We ran scalar-relativistic r2SCAN on a neutral F atom interacting with a neutral Mo atom in vacuum (lowest-energy electronic solution found, vs. two non-interacting atoms) (remark: not checked against measurements) and found that its interaction energy ΔE_int at 0.5 Å is 767.6 eV, its interaction energy ΔE_int at 0.6 Å is 425.4 eV, its interaction energy ΔE_int at 0.7 Å is 234.6 eV, its interaction energy ΔE_int at 0.8 Å is 132.6 eV, its interaction energy ΔE_int at 0.9 Å is 77.30 eV and its interaction energy ΔE_int at 1 Å is 46.03 eV.
We ran PBE0-D3(BJ) on r2SCAN+rVV10 geometries on one CO molecule in hydrogenated amorphous silicon carbonitride (SiCN:H) with 21% H (modelled as Si46N32C26H28) (at one cell's lowest site, centred 2.16 Å from the nearest atom of the undisturbed glass, closest contact O to H 2.48 Å) (remark: not checked against measurements; the glass is a bond-switching model; bonds of the glass change; for the intact gas, which may also react with the glass; counted from a lower form of the glass) and found that its insertion energy (from the gas phase, negative when bound) is -0.39 eV.